Calculations on a Si-on-In substitution in zincblende indium phosphide (+1 charge state, 1 × 10²⁰ defects per cm³, excluding phonon scattering by free carriers) with r²SCAN + T-matrix and Boltzmann transport (remark: this method missed its lab check on dopants that give free carriers; the defect's scattering is probably a little low) yield a reduction in lattice thermal conductivity at 300 K of 53 % and an extra thermal resistivity at T = 300 K of 17 m K/kW. Calculations on a zero-bias MIM junction of FE Hf0.5Zr0.5O2(001) (Pca2_1) with W(110) on both sides (8 cation planes thick, ordered alloy, bcc W strained to fit the film, abrupt single-domain model, polarization counted from cubic fluorite, with Ta in place of all the outermost cations and 1/2 O added for each outermost cation at its top interface, at the top electrode) with TASK on r²SCAN+rVV10 geometries (remark: the same calculation in r2SCAN+rVV10 missed its lab check; includes any change in the interface's bonding) yield a switching-induced shift of the electron injection barrier (P away from minus toward the electrode) of 0.82 eV. Calculations on the reaction Cu(hfac)(cod)* + H* → Cu(cod)* + Hhfac* on Cu(111) (Hhfac: hexafluoroacetylacetone (enol), cod: 1,5-cyclooctadiene, hfac: hexafluoroacetylacetonate) with rev-vdW-DF2 (remark: DFT didn't follow the whole path) yield a Cu-O bond length in the transition state (breaking bond) of 2.11 Å, an O-H bond length in the transition state (forming bond) of 1.36 Å, an absolute value of the transition-state imaginary frequency, frozen slab of 1157 1/cm, a net adsorbate charge at the transition state from Bader analysis of -0.15 e and a ZPE difference between transition state and initial state of -0.12 eV. Calculations on the reaction COOH* → CO* + OH* on Mo/Si-terminated tetragonal MoSi2(110) with r²SCAN+rVV10//rev-vdW-DF2 (remark: not checked against measurements) yield a reaction energy for separately adsorbed reactants and products of -1.32 eV. With ωB97M-V/C-PCM//B3LYP-D4, we obtain for Si-Si bond oxidation by peracetic acid in water (Si cluster model Si(OH)3-SiH3) (stepwise oxidative pathway, 1 M etchant, 3 added explicit waters) (remark: this method missed its lab check) a free energy of the pre-reaction complex with respect to the isolated reactants at 25 °C of 19.8 kJ/mol, a ΔG‡(TS1) vs. separated reactants (Si–O formation, 25 °C) of 87.0 kJ/mol, a ΔG(separated reactants → intermediate adduct) at 25 °C of 67.4 kJ/mol, a free energy of the second transition state (formation of the Si-O bond with cleavage of the Si-Si and O-O bonds) with respect to the isolated reactants at 25 °C of 80.9 kJ/mol and a Gibbs free energy of the product complex relative to the separated reactants at 25 °C of -539.1 kJ/mol. Calculations on polar orthorhombic HfO2 (space group Pca2_1) with 3.12% of the cations replaced by Sc and 1.56% of the anions replaced by F (no applied stress, random alloy modelled by one Hf31ScO63F SQS, single-domain, axis convention: 1 the longest axis, 3 parallel to P on the fluorite-referenced branch) with r²SCAN (remark: not checked against measurements) yield an elastic constant C44 of 96 GPa, an elastic constant C55 of 92 GPa and an elastic constant C66 of 134 GPa. Calculations on a Ga atom (with a share of the trapped electrons; neighbours O at 1.87, 1.88 and 1.93 Å; nearest metal In at 2.56 Å; 4.06 Å from the defect) at interstitial H (charge -1; as a hydroxyl; nearest metals Zn at 2.3 Å, Ga at 2.4 Å, Zn at 2.9 Å, In at 2.9 Å and Ga at 3.0 Å) in amorphous phase of In-Ga-Zn-O with 1:2:1 cation stoichiometry with r²SCAN (remark: not checked against measurements; a learned potential made the glass; metals trap two of the electrons, and in HSE06 such forms are almost never as stable as charge +1; includes a lasting rearrangement of the glass; without the cell's charged background, about 0.2 eV higher per unit of positive charge; with the core hole its sign may differ) yield a ΔE_B(Ga 1s, initial state) with respect to the pristine-film Ga average of 0.00 eV and an initial-state Ga 1s core-level binding energy shift relative to the same atom in the defect-free structure of 0.27 eV. With optB88-vdW//rev-vdW-DF2, we obtain for the overall reaction Mo(PF3)6(g) + 18 H2(g) → Mo(s) + 6 PH3(g) + 18 HF(g) (remark: this method missed its lab check, putting depositions too far uphill) a reaction energy (electronic) of 12.40 eV, a Gibbs free energy change at 200 °C for gaseous reactants and products each at 1 bar of 8.02 eV, a Gibbs free energy change at 300 °C for gaseous reactants and products each at 1 bar of 6.87 eV and a Gibbs free energy change at 400 °C for gaseous reactants and products each at 1 bar of 5.77 eV. Calculations on an isolated pair of neutral Rh and Lu atoms (lowest electronic state found) with scalar-relativistic r²SCAN yield a relative energy E_rel of the second-lowest vs. the lowest electronic configuration found at 0.9 Å of 0.14 eV, a relative energy E_rel of the second-lowest vs. the lowest electronic configuration found at 1 Å of 0.27 eV, a relative energy E_rel of the second-lowest vs. the lowest electronic configuration found at 1.1 Å of 0.40 eV, a relative energy E_rel of the second-lowest vs. the lowest electronic configuration found at 1.2 Å of 0.49 eV, a relative energy E_rel of the second-lowest vs. the lowest electronic configuration found at 1.3 Å of 0.52 eV and a relative energy E_rel of the second-lowest vs. the lowest electronic configuration found at 1.4 Å of 0.60 eV. With ωB97X-D3(BJ), we obtain for the homogeneous gas reaction SiH3CH3 + OH → SiH3CH2 + H2O (abstraction route) an activation entropy ΔS‡ at 298 K and 1 bar for the doublet pathway from isolated reactants of -105.0 J/(mol K) and a ΔZPVE from the separated reactants to the doublet TS of -7.1 kJ/mol. With scalar-relativistic r²SCAN, we obtain for a free pair of neutral germanium and bromine atoms (lowest potential curve found, separated-atom asymptote set to zero) (remark: not checked against measurements) an interaction energy ΔE_int at 0.25 Å of 11325.4 eV, an interaction energy ΔE_int at 0.3 Å of 7341.4 eV, an interaction energy ΔE_int at 0.35 Å of 4884.1 eV, an interaction energy ΔE_int at 0.4 Å of 3410.8 eV, an interaction energy ΔE_int at 0.45 Å of 2440.2 eV and an interaction energy ΔE_int at 0.5 Å of 1777.0 eV. With r²SCAN ΔSCF, we obtain for B on Ge's site next to interstitial O in diamond-cubic Ge [Fd-3m] (at the measured lattice, charge -1, atom: Ge with 1 O at 1.79 Å and 3 Ge at 2.43 Å, 1.8 Å from the defect) (remark: such values missed their lab check; one k-point can split like atoms by about 0.3 eV; it made Ge-O's shifts about four times too small) a Ge 2p core-level shift (CLS) referenced to the ideal bulk crystal of 0.18 eV. With RPBE//r²SCAN+rVV10, we obtain for the reaction O-H* + SiH2(NHtBu)2 → O-SiH(NHtBu)2* + H2 (first ligand exchange) on a-SiO2 (4.1 OH/nm²) (in-plane supercell area of 1.45 nm²) (remark: r2SCAN+rVV10 missed its lab check on barriers; one patch of a glass that a learned potential made) a reaction barrier with respect to the adsorbed initial state of 1.73 eV, an E(TS) − E(separated reactants) of 1.91 eV, a reverse barrier height measured from the adsorbed product state of 2.52 eV and an overall kinetic barrier (largest E_later − E_earlier over all pairs of states, counting desorption) of 1.91 eV. Calculations on the reaction Ru(tmm)(CO)2* → Ru(CO)2* + tmm* on Ru(0001) precovered with 9.8 O per nm² (1.02 nm² cell, tmm: trimethylenemethane) with rev-vdW-DF2 (remark: this method missed its lab check on clean surfaces' barriers; the layer rearranges into a higher form than its reference, and a lower one may exist; the barrier may be too low, as DFT didn't follow the whole path; DFT didn't follow the whole path) yield an intrinsic activation energy of the surface step, from the adsorbed reactant of 3.29 eV, an E_TS − E(separately adsorbed products) of 3.82 eV and a transition-state destabilization relative to the clean surface, both energies referenced to the gas (positive = less stable) of 4.28 eV. Calculations on a surface O atom (bonded to H and Al, and to B of the adsorbate; 0.1 Å below the adsorbate-free surface's top heavy atom) beside intact adsorbed BCl3 on a-Al2O3 (7.2 OH/nm²) (surface coverage 0.90 nm⁻²) with r²SCAN on r²SCAN+rVV10 geometries (remark: one small patch, and a learned potential made the glass; the surface is metastable, as it has a lower form; a bond of the surface opens) yield a Bader atomic charge q(O) in the electronic ground state of -1.59 e and an O Bader charge (core-hole state, incl. hole charge) of -0.98 e. Calculations on isolated Mo_ad on H:Si(100)-(2×1) (one Si–H bond per dimer atom) with r²SCAN+rVV10 (remark: the adatom is metastable, as it's lower once it enters or rearranges the surface; it lies within the top layers, so is no ordinary adatom) yield an adatom–Si bond length (shortest) at the most stable site of 2.41 Å, an adatom z coordinate at its ground-state site, with the clean surface's topmost atom at z = 0 of -2.56 Å, a Bader charge in the ground-state adsorption site of 0.25 e and an adatom local spin magnetic moment, magnitude, by Hirshfeld analysis at the energetically most favorable site of 0.00 μ_B. With HSE06 on r²SCAN geometries, we obtain for an In atom (bonded to 4 O; to 5 O without the defect; 2.22 Å from the defect) at an O vacancy (charge 0; the missing O was bonded to 3 In and 1 Zn; nearest metals Zn at 1.7 Å, In at 1.8 Å, In at 2.2 Å, In at 2.6 Å and Zn at 3.5 Å) in amorphous phase of In-Ga-Zn-O with 2:1:1 cation stoichiometry (remark: such values missed their lab check, which had only other elements; a learned potential made the glass) a nuclear quadrupole interaction constant C_Q(¹¹⁵In) of -263 MHz. With CCSD(T)//ωB97X-D3(BJ), we obtain for gaseous SbH2 (name: antimony dihydride) (remark: not checked against measurements) a vertical IP of 8.59 eV, an adiabatic ionization energy (AIE) of 8.60 eV, an EA_vert of 1.30 eV, an electron affinity E(optimized neutral) − E(optimized anion) of 1.33 eV and a negative-ion vertical detachment energy of 1.31 eV. With PBE0-D3(BJ)/SMD//B3LYP-D4 with 12 explicit outer waters, we obtain for the formation of [In(CH4N2S)(H2O)5]³⁺ from [In(H2O)6]³⁺ and CH4N2S in water with loss of H2O (ligand, in any protonation state: thiourea) (remark: the same calculation in ωB97M-V/SMD missed its lab check; the method's mean absolute error on like measurements is 2.2 log units; a structure keeps a stray imaginary mode) a log10 of the complex formation constant at 25 °C of 1.5. With PBEsol, we obtain for Ca on C's site in C [Fd-3m] (charge -2) (remark: from a small supercell, whose images affect the defect strongly) an isotropic on-site force constant of Ca of 27.8 eV/Å². Calculations on wurtzite-structure GaN with 25% of its cation sites occupied by Sc ((0001) growth plane, -2% biaxial strain, one quasi-random Ga36Sc12N48 simulation cell, free of domain walls) with r²SCAN+rVV10 (remark: not checked against measurements) yield a piezoelectric tensor element e33 of 0.98 C/m², a piezoelectric tensor element e31 of -0.64 C/m², a piezoelectric tensor element e15 of -0.40 C/m² and an e31,f of -1.04 C/m². Calculations on the aqueous oxidation of the Si-Si bond of SiH2(OH)-SiF3 (a cluster model of silicon) by H2O2 (3 further explicit waters, etchant at 1 mol/L, multistep oxidation) with DLPNO-CCSD(T)/CBS//B3LYP-D4 plus ωB97M-V/SMD solvation (remark: this method missed its lab check) yield a free energy of the pre-reaction complex with respect to the isolated reactants at 25 °C of 28.8 kJ/mol, a ΔG‡(TS1) vs. separated reactants (Si–O formation + H transfer, 25 °C) of 36.8 kJ/mol, a Gibbs free energy of the intermediate (bond intact) relative to the separated reactants at 25 °C of 36.1 kJ/mol, a G(TS2) − G(separated reactants) for Si–O bond making, Si–Si and O–O bond breaking and H transfer at 25 °C of 54.4 kJ/mol and a Gibbs free energy of the product complex relative to the separated reactants at 25 °C of -557.1 kJ/mol. With HSE06, we obtain for Mn on Al's site in wurtzite AlN [P63mc] a nearest-neighbour Mn–N distance, charge state +2 of 1.79 Å, a displacement of Mn from the lattice site in charge state +2 of 0.02 Å, a nearest-neighbour Mn–N distance, charge state +1 of 1.87 Å, a displacement of Mn from the lattice site in charge state +1 of 0.04 Å, a nearest-neighbour Mn–N distance, charge state 0 of 1.91 Å and a displacement of Mn from the lattice site in charge state 0 of 0.02 Å. With BEEF-vdW on rescaled rev-vdW-DF2 geometries, we obtain for a substitutional W atom in the top layer of Pt(111) (remark: the same calculation in rev-vdW-DF2 missed its lab check on pure metals) a ΔE_sub (W from W(s), Pt to Pt(s)) of -0.64 eV. Calculations on a Ti-on-Ga substitution in wurtzite gallium nitride [P63mc] (charge 0, spin 1/2, about Cs symmetry, nucleus: N with 3 Ga at 1.93 to 1.96 Å and 1 Ti at 1.99 Å, 1.99 Å from the atom with the most spin) with r²SCAN on HSE06 geometries yield a ¹⁴N NQCC of -1.73 MHz and an atomic spin population (Voronoi partitioning) of 0.003 electrons. With PBEsol, we obtain for Sc-substituted polar orthorhombic HfO2 with Sc on 6.25% of cation sites and 1.56% of the O sites vacant to compensate it ((001) film, +1% biaxial strain, Hf30Sc2O63 SQS cell, single domain, axis 1 = long axis, axis 3 ∥ P (fluorite reference)) (remark: not checked against measurements) a d33,f along the film normal of -4.05 pm/V. Calculations on the reaction Co(tmeda)* → Co* + tmeda* on Co/Si-terminated CoSi(100) (tmeda: tetramethylethylenediamine) with harmonic transition-state theory on optB88-vdW//rev-vdW-DF2 (remark: the same calculation in rev-vdW-DF2 missed its lab check on barriers; DFT didn't follow the whole path) yield a base-10 logarithm of the forward reaction rate constant in s⁻¹ at 200 °C of -1.1, a base-10 logarithm of the forward reaction rate constant in s⁻¹ at 300 °C of 1.3, a base-10 logarithm of the forward reaction rate constant in s⁻¹ at 400 °C of 2.9 and a log10 of the reverse rate coefficient in s⁻¹ per surface site at 300 °C, for unit coverages of the reacting species of 4.8. Calculations on a Ga atom (bonded to 4 O; 3.84 Å from the defect) at an O vacancy (charge 0; the missing O was bonded to 3 Ga; nearest metals Ga at 1.5 Å, Ga at 1.7 Å, Ga at 2.0 Å, Ga at 2.8 Å and Ga at 3.1 Å) in amorphous Ga2O3 with HSE06 on r²SCAN geometries (remark: such values missed their lab check; a learned potential made the glass) yield a ⁷¹Ga C_Q of 3.2 MHz. With TASK, we obtain for an unsaturated bond on a Ga atom bonded to three As atoms, close to the interface of Al2O3 on In0.5Ga0.5As(110) (interface 1 (upper (110) face of In0.5Ga0.5As under Al2O3), 1.1 Å into In0.5Ga0.5As) (remark: one site in one model; one charge is only metastable; the same calculation in HSE06 failed its lab check on Si and SiC) an E_t − E_v (+1/0), In0.5Ga0.5As of 0.91 eV. Calculations on the gas-phase reaction HfCl4 + Si(OH)(NH2)3 → Hf(OSi(NH2)3)Cl3 + HCl (second reactant: a molecular model of a silanol on nitride; surface modeled: silicon nitride) with PBE0-D3(BJ)//ωB97X-D3(BJ) (remark: not checked against measurements; the saddle lies below the separated products; another of the model's groups binds in the highest saddle, which may lie too low) yield an enthalpy of the singlet transition state relative to the separated reactants at 298 K of -54.0 kJ/mol. Calculations on Al-terminated CsCl-type NiAl(100) with a flat, clean surface (131 Å² surface cell) with r²SCAN yield a top interlayer relaxation Δd_12 (negative = contraction) of -7.1 %. With transition-state theory on r²SCAN+rVV10, we obtain for the reaction Si-O + H2O → Si-OH + H-O of one molecule with one Si-O bond in amorphous SiO_x (x = 1.5) in a supercell of composition Si44O66 (one bond chosen for product stability, 1.63 Å long, coordination 4 O at the attacked Si and 2 Si at the leaving O, angle at that O 153°) (remark: not checked against measurements; the glass is a bond-switching model; no tunnelling or back reaction) a log10 of the attempt frequency in s⁻¹ at 25 °C, including the zero-point energy factor of 13.9, a log10 of the first-order rate constant in s⁻¹ at 400 °C for a molecule adjacent to the bond of 1.7, a log10 of the reaction rate per bond in s⁻¹ at 400 °C, in equilibrium with the gas at 1 bar of -1.3, a log10 of the attempt frequency in s⁻¹ at 400 °C, including the zero-point energy factor of 12.9, a log10 of the first-order rate constant in s⁻¹ at 900 °C for a molecule adjacent to the bond of 6.1 and a log10 of the reaction rate per bond in s⁻¹ at 900 °C, in equilibrium with the gas at 1 bar of 1.5.